ZrMo₃S₆Te₂ in P3m1, Mo_Te× (site 1 of 2), 36 atoms per supercell, pure elements as reference; DFT-HSE06 (remark: doubtful: it includes the strain energy of another functional's geometry); E_form: 4.1 eV
Ta2Nb4As3P3 in Cm, neutral P-on-As antisite (next to 2 Nb and 4 Ta), 36-atom cell, from the pure elements; DFT-PBEsol; E_form: -0.8 eV
Cd₂HgS₃ in P6₃mc, S_Hg×, 36 atoms per supercell, pure elements as reference; DFT-HSE06 (remark: doubtful: it includes the strain energy of another functional's geometry); E_form: 2.3 eV
ordered Ni₇Ga₀.₅Al₀.₅ in P4/mmm, Al_Ni× (site 3 of 5), 32 atoms per supercell, pure elements as reference; DFT-r2SCAN; E_form: -0.6 eV
Ti₂Ir₂Au in P4/mbm, Irᵢ×, 30 atoms per supercell, pure elements as reference; DFT (LDA) (remark: doubtful: it includes the strain energy of another functional's geometry); E_form: 1.9 eV
HfVGaN in P3̄m1, Vac_N× (next to 6 V), 32 atoms per supercell, pure elements as reference; PET-OMat-S (machine-learned potential); E_form: 3.2 eV
RbBC₄N₄ in I4₁/a, C_B×, 40 atoms per supercell, pure elements as reference; DFT-PBEsol; E_form: 4.8 eV
HfSeTe in C2/m, neutral Hf interstitial, 36-atom cell, from the pure elements; r²SCAN+D3(BJ); E_form: -0.4 eV
LaPtGaN in P4/nmm, Ga_Pt×, 32 atoms per supercell, pure elements as reference; DFT-PBEsol; E_form: 0.9 eV
CaAuAs in P6₃mc, V_Au×, 24 atoms per supercell, pure elements as reference; SCAN+rVV10 (remark: doubtful); E_form: 0.9 eV
ZrRhAs in F4̄3m, As_Rh×, 24 atoms per supercell, pure elements as reference; DFT-r2SCAN (remark: doubtful: it includes the strain energy of another functional's geometry); E_form: 4.7 eV
ordered Zr₀.₁₂₅Ti₀.₈₇₅N in Cmmm, V_Ti× (site 2 of 4), 32 atoms per supercell, pure elements as reference; DFT-HSE06 (remark: doubtful: it includes the strain energy of another functional's geometry); E_form: 3.6 eV
Zr₃ZnN in Cmcm, V_Zr× (14-fold site), 30 atoms per supercell, pure elements as reference; PET-OMat-S (machine-learned potential); E_form: 3.1 eV
SrRh2Sn2 in P4/nmm, neutral Rh-on-Sn antisite (4-fold site), 30-atom cell, from the pure elements; DFT-r2SCAN; E_form: 1.3 eV
Sn₂Pt₃S₃Se₇ in P3m1, V_Se× (site 4 of 7), 45 atoms per supercell, pure elements as reference; DFT-r2SCAN (remark: doubtful: it includes the strain energy of another functional's geometry); E_form: 1.9 eV
NaAu₃TiTe₄ in P4̄3m, V_Ti×, 36 atoms per supercell, pure elements as reference; DFT-PBEsol; E_form: 3.8 eV